Within ωB97M-V/SMD//B3LYP-D4, TS2 for aqueous cleavage of the Si-Si bond of Si(SiH$_{3}$)(OH)$_{2}$-SiH$_{3}$ (silicon cluster model) by OH⁻ (no further explicit waters, etchant at 1 mol/L, associative path; at this point: Si-Si breaks) is found to have a WBI of the Si–Si bond to the leaving group of 0.34, an intrinsic atomic orbital partial charge on the central silicon atom of 1.42 e and an IAO charge on the leaving Si of -0.16 e.

The band of the umbrella of CH3 bonded to Si (3 modes per cell) at the reacting site after the step O-H* + SiMe3(NMe2) → O-SiMe3* + HNMe2 on Si(111), with one OH on each top Si atom (1.2 nm² cell) was studied in GGA-PBEsol (remark: not checked against measurements; an idealized termination; the product may have lower forms), where its out-of-plane IR intensity per cell equals 25 km/mol.